Simulation summary

- CdZn7S5Se3 (P3m1, No. 156): PET-OMat-S+D3(BJ) (machine-learned potential) lowest zone-center optical phonon frequency (negative if imaginary) 24.34 cm⁻¹, mean κ_lat (T = 300 K) 3.788 W/mK, κL perpendicular to c at 300 K 4.812 W/mK, lattice thermal conductivity in the c direction at 300 K 1.740 W/mK, average lattice thermal conductivity of the isotopically pure crystal at 300 K 3.932 W/mK